pristine Ru(0001), ordered monolayer of the alcohol C8H18O (R-OH → RO* + ½ H2, R = octyl), 5.29 molecules per nm², 1 per cell
functional: rev-vdW-DF2
remark: not checked against measurements
reaction energy per molecule (from the uncoated surface and the gas, negative if favourable): -1.31 eV
reaction energy per area (from the uncoated surface and the gas, negative if favourable): -6.9 eV/nm²
work function of the uncoated surface: 5.34 eV

hydroxylated (0001) surface of α-quartz SiO$_{2}$ (geminal silanols, 9.7 OH/nm²), ordered monolayer of the aminosilane C22H49NSi (O-H* + R-SiMe2(NMe2) → O-SiMe2R* + HNMe2, R = octadecyl), 2.44 molecules per nm², 2 per cell
functional: r²SCAN+rVV10 on rev-vdW-DF2 geometries
remark: not checked against measurements
reaction energy per molecule (from the uncoated surface and the gas, negative if favourable): -1.78 eV

TiO$_{2}$(101) (anatase, clean surface), ordered monolayer of the carboxylic acid C11H5F17O2 (R-COOH → RCOO* + H*, R = 1H,1H,2H,2H-perfluorodecyl, H* on a surface anion), 3.45 molecules per nm², 2 per cell
functional: BEEF-vdW on rev-vdW-DF2 geometries
remark: not checked against measurements
reaction energy per molecule (from the uncoated surface and the gas, negative if favourable): -1.78 eV

clean (0001) facet of α-phase Al$_{2}$O$_{3}$, ordered monolayer of the carboxylic acid C5H10O2 (R-COOH → RCOO* + H*, R = butyl, H* on a surface anion), 3.41 molecules per nm², 2 per cell
functional: BEEF-vdW on rev-vdW-DF2 geometries
remark: not checked against measurements; a surface atom has sunk, which raises the work function, and another form may be as low
reaction energy per molecule (from the uncoated surface and the gas, negative if favourable): -2.18 eV